| Crystal | Symmetry | Theory | E_vac − EF [eV] |
|---|---|---|---|
| L12 InLa₃(110) | Pm-3m, no. 221 | r²SCAN | 2.78 |
| Ge₃LaRu(100) | I4mm, no. 107 | r²SCAN | 4.02 |